Computed values

| crystal | symmetry | system | theory | result |
|---|---|---|---|---|
| Pt2GeSi | Pmc21 | -1% biaxial strain in the (001) plane | GGA-PBE | longest distance from Pt to its first shell of neighbours 3.016 Å; strain normal to the (001) plane 1.144 % |
| PtCu5 | Cmmm | -2% uniaxial strain along [001] | r²SCAN | longest distance from Pt to its first shell of neighbours 2.625 Å; mean transverse strain 0.857 % |
| VPtSe₄ | C2/m, no. 12 | +1.2% biaxial strain in the (100) plane | PBE+D3(BJ) | longest distance from Pt to its first shell of neighbours 2.545 Å; strain normal to the (100) plane -1.284 % |
| IrPtNi₆Si₈ | Pm, no. 6 | -1.2% biaxial strain in the (001) plane | GGA-PBEsol | longest distance from Pt to its first shell of neighbours 2.782 Å; strain normal to the (001) plane 1.249 % |
| Fe2CoPtNi8 | Amm2 | - | GGA-PBEsol | longest distance from Pt to its first shell of neighbours 2.553 Å |
| CoPt₃Ni₄Si₈ | Cm, no. 8 | -1% uniaxial strain along [001] | GGA-PBEsol | longest distance from Pt to its first shell of neighbours 2.859 Å; mean transverse strain 0.327 % |
| MnFePtNi | Pmmm, no. 47 | -2.4% biaxial strain in the (001) plane | GGA-PBEsol | longest distance from Pt to its first shell of neighbours 2.596 Å; strain normal to the (001) plane 2.343 % |
| orthorhombic PtSi | Pnma | -1.5% biaxial strain in the (010) plane | r²SCAN | longest distance from Pt to its first shell of neighbours 2.916 Å; strain normal to the (010) plane 1.723 % |
| Pt5Ni3Ge2Si6 | Pm | +2.4% uniaxial strain along [100] | GGA-PBE | longest distance from Pt to its first shell of neighbours 3.058 Å; mean transverse strain -0.862 % |
| CoPtNi₂Si₄ | Pm, no. 6 | -0.8% uniaxial strain along [100] | GGA-PBE | longest distance from Pt to its first shell of neighbours 2.828 Å; mean transverse strain 0.290 % |
| PtAgCu4 | Pm | +1% biaxial strain in the (001) plane | GGA-PBEsol | longest distance from Pt to its first shell of neighbours 2.834 Å; strain normal to the (001) plane -0.774 % |
| Pt4SiGe3 | Pm | +1% biaxial strain in the (001) plane | r²SCAN | longest distance from Pt to its first shell of neighbours 3.055 Å; strain normal to the (001) plane -1.033 % |
| PtPdCo2Si4 | Pm | -3% uniaxial strain along [010] | GGA-PBE | longest distance from Pt to its first shell of neighbours 2.919 Å; mean transverse strain 1.197 % |
| Pt₃PdSi₄ | Pm, no. 6 | +0.75% uniaxial strain along [100] | GGA-PBEsol | longest distance from Pt to its first shell of neighbours 2.908 Å; mean transverse strain -0.259 % |
| PtPdSe₄ | P2₁/c, no. 14 | -2% uniaxial strain along [001] | rev-vdW-DF2 | longest distance from Pt to its first shell of neighbours 2.469 Å; mean transverse strain 0.724 % |
| Pt3NiGe2Si2 | Pm | -3% biaxial strain in the (001) plane | GGA-PBEsol | longest distance from Pt to its first shell of neighbours 2.950 Å; strain normal to the (001) plane 3.362 % |
| Pt₄Pd | C2/m, no. 12 | +1% biaxial strain in the (001) plane | GGA-PBEsol | longest distance from Pt to its first shell of neighbours 2.806 Å; strain normal to the (001) plane -1.277 % |
| Pt₂Pd₂GeSi₃ | Pm, no. 6 | at 5 GPa | r²SCAN | longest distance from Pt to its first shell of neighbours 2.955 Å; change in volume -2.764 % |
| Fe₃PtNi₈ | Pmmm, no. 47 | - | GGA-PBEsol | longest distance from Pt to its first shell of neighbours 2.574 Å |
| Co2CuPtAl4 | P1 | +0.8% uniaxial strain along [001] | r²SCAN | longest distance from Pt to its first shell of neighbours 3.013 Å; mean transverse strain -0.237 % |
| CoPt₂NiSi₄ | Pm, no. 6 | -1% uniaxial strain along [001] | GGA-PBEsol | longest distance from Pt to its first shell of neighbours 2.790 Å; mean transverse strain 0.329 % |
| Pt₄Si₃Ge | Pm, no. 6 | -1.5% biaxial strain in the (001) plane | r²SCAN | longest distance from Pt to its first shell of neighbours 3.023 Å; strain normal to the (001) plane 1.460 % |
| PtNiSi₂ | Pmc2₁, no. 26 | - | GGA-PBE | longest distance from Pt to its first shell of neighbours 2.824 Å |
| PtCuAl4 | Cmmm | at 9 GPa | r²SCAN | longest distance from Pt to its first shell of neighbours 2.814 Å; change in volume -6.343 % |
| W₃Ta₃PtAg | Pmmm, no. 47 | -0.75% biaxial strain in the (001) plane | r²SCAN | longest distance from Pt to its first shell of neighbours 3.407 Å; strain normal to the (001) plane 0.791 % |
| TiPt₂NiSi₄ | Pm, no. 6 | +1% uniaxial strain along [010] | GGA-PBE | longest distance from Pt to its first shell of neighbours 2.978 Å; mean transverse strain -0.347 % |
| PdPt₂NiSi₄ | Pm, no. 6 | at 8 GPa | r²SCAN | longest distance from Pt to its first shell of neighbours 2.871 Å; change in volume -3.912 % |
| IrPtCu₉Al | Imm2, no. 44 | -3% biaxial strain in the (001) plane | LDA | longest distance from Pt to its first shell of neighbours 2.610 Å; strain normal to the (001) plane 4.561 % |
| NbW₆MoPt₄ | Pm, no. 6 | +2% biaxial strain in the (010) plane | GGA-PBEsol | longest distance from Pt to its first shell of neighbours 3.105 Å; strain normal to the (010) plane -1.537 % |
| Pt₃Cd₄ | C2/m, no. 12 | -1% biaxial strain in the (001) plane | GGA-PBE | longest distance from Pt to its first shell of neighbours 2.863 Å; strain normal to the (001) plane 1.083 % |
| Fe₂CoPtNi₄ | Pmm2, no. 25 | - | GGA-PBEsol | longest distance from Pt to its first shell of neighbours 2.569 Å |
| IrPt₇ | Cmmm, no. 65 | -1% biaxial strain in the (001) plane | GGA-PBEsol | longest distance from Pt to its first shell of neighbours 2.786 Å; strain normal to the (001) plane 1.287 % |